First-principles data

r²SCAN-D4/SMD//B3LYP-D4 predicts that the aqueous cleavage of the Si-O bond of Si(CH3)2F-OSiH3 (a cluster model of a low-k organosilicate) by HF (3 further explicit waters, etchant at 1 mol/L, associative path) (remark: this method missed its lab check) has a ΔGRC relative to isolated reactants (T = 25 °C) of 28.3 kJ mol⁻¹, a free energy of activation from the separated reactants to the first transition state at 25 °C (Si–F bond formation with 2 hydrogen transfers) of 59.4 kJ mol⁻¹, a ΔG of the adduct intermediate with respect to the separate reactants at 25 °C of 62.9 kJ mol⁻¹, a Gibbs free energy of TS2 (Si–O bond cleavage with H transfer) relative to the separated reactants at 25 °C of 64.7 kJ mol⁻¹ and a G_rel of the product complex (25 °C, reference: infinitely separated reactants) of 20.6 kJ mol⁻¹.